When Si: the Si(001) surface with 1 B, 2 P and 2 H added, and 2 Si removed, structure aed444 is calculated with PBEsol, the energy referenced to the starting point is -2.18 eV.